{"formula": "Rh", "sg": "Fm-3m", "case": "randomly placed S atoms on Rh sites, 5.8 per 100 lattice sites", "xc": "PBEsol", "remark": "many defects may have changed form on relaxing", "d_min(S–S) [Å]": 3.08, "minimum S–Rh nearest-neighbor distance [Å]": 2.26, "d_min(Rh–Rh) [Å]": 2.55}